{"compound": "ordered Hf0.8Zr0.2S0.2Se1.8", "space_group": "P3m1", "system": "Zr_Hf[0] (site 2 of 4), cell size N_atoms = 45", "method": "PBEsol", "theoretical widest gap near the Fermi level [eV]": 0.339, "theoretical gap between filled and empty levels [eV]": 0.339}